Within HSE06, LiMnPd14S16 (lithium manganese palladium sulfide) (C2, No. 5) is found to have a calculated bandgap energy of 0.6 eV.
Co24Zn7GaN6 (cobalt zinc gallium nitride) (R-3m, No. 166) was studied in r2SCAN, where its calculated bandgap energy equals 0.0 eV.
Li4(C2)(CN2) (P4/mmm) was studied in HSE06, where its calculated bandgap energy equals 5.0 eV.
Within r2SCAN+rVV10, CuCd3 (P63/mmc) is found to have a calculated bandgap energy of 0.0 eV.